r²SCAN run on Al₃NiRu₂ in Cmmm finished: calculated density = 7.40 g cm⁻³, energy relative to the most stable decomposition products = -16 meV atom⁻¹, cohesive energy of the solid = 5.45 eV/atom, DOS at the Fermi level = 0.22 per eV per atom
r²SCAN run on Co₂LuP₂ in I4/mmm, (001) slab finished: WF = 3.04 eV
HSE run on Ba2PtI2 in R-3m finished: calculated E_g = 2.54 eV
r²SCAN run on PdPt₂Si in Pnma finished: rigidity modulus = 43 GPa, elastic modulus (E) = 119 GPa